We ran MACE-MPA-0 (machine-learned potential) on alpha-aluminum hydride (biaxially strained by -1.6% in the (0001) plane) and found that its strain energy is 1.112 meV per atom and its mean in-plane normal stress in the tension-positive convention is -1.309 GPa.